Task: estimate the HSE06 result for orthorhombic strontium lanthanum aluminum oxide SrLa$_2$Al$_2$O$_7$ (No. 65).
Answer: calculated energy band gap 4.75 eV